DFT results

With r2SCAN+rVV10, we obtain for wurtzite Al0.67Sc0.33N containing 16.7 at.% yttrium relative to total cations (stress-free, one quasi-random Al24Sc16Y8N48 cell) an average Bader charge per Al atom of 2.48 e, an average Bader charge per Sc atom of 1.88 e, an average Bader charge per Y atom of 1.96 e and an average Bader charge per N atom of -2.20 e.